r2SCAN ΔSCF on r2SCAN+rVV10 geometries gives a surface Co atom (bonded to H and 9 Co, and to B of the adsorbate; 0.1 Å above the adsorbate-free surface's top heavy atom; one of 2 alike) beside the adsorbed product of the step BH3 → BH2* + H* on bare (0001)-oriented cobalt surface (coverage 1.19 per nm²) (remark: its lab check passed, but had no case like this; its calibration, in a metal, may not carry over; the product may have lower forms; about the mean of a spin-split line) a Co 2p3/2 binding energy (referenced to the Fermi level, calibrated to one measured line) of 778.37 eV. PBEsol ΔSCF on r2SCAN+rVV10 geometries gives a Co atom (in C6H5CoO; bonded to 6 C, and to 2 Ni of the surface) of the adsorbed product of the step CoCp(CO)2 → Co(C5H5)(CO)* + CO* on bare (111)-oriented nickel surface (coverage 1.20 per nm²) (remark: its lab check passed, but had no case like this; its calibration, in a metal, may not carry over; the product may have lower forms; about the mean of a spin-split line; less sure for a transition metal in a compound) a Co 2p3/2 binding energy (referenced to the Fermi level, calibrated to one measured line) of 778.62 eV. HSE06 ΔSCF on r2SCAN+rVV10 geometries predicts that a Co atom (in C2CoNO3; bonded to N and 2 C, and to O of the surface) of the adsorbed product of the step Co(CO)3(NO) → Co(CO)2(NO)* + CO on monoclinic HfO2(-111) hydroxylated to 2.3 bridged and 2.3 terminal OH groups/nm² (coverage 0.76 per nm²) (remark: its lab check passed, but had no case like this; its calibration, in a metal, may not carry over; the product may have lower forms; less sure, as electrons probably drifted into a level that the hole pulls down; less sure for a transition metal in a compound) has a binding energy Eb of the cobalt 2p3/2 level with respect to the vacuum level of the surface without adsorbates (calibrated to one measured line) of 785.71 eV. r2SCAN ΔSCF on r2SCAN+rVV10 geometries predicts that a surface Co atom (bonded to H and 7 Si, and to C of the adsorbate; 0.4 Å below the adsorbate-free surface's top heavy atom) beside reacted InMe3 (split into CH3In (on Co and Si), CH3 (on Co and Si) and CH3 (on Si)) on bare CoSi2(111), ending in a Si-Co-Si trilayer (coverage 0.91 per nm²) (remark: its lab check passed, but had no case like this; its calibration, in a metal, may not carry over; other products may be lower) has a Co 2p3/2 binding energy (referenced to the Fermi level, calibrated to one measured line) of 778.39 eV.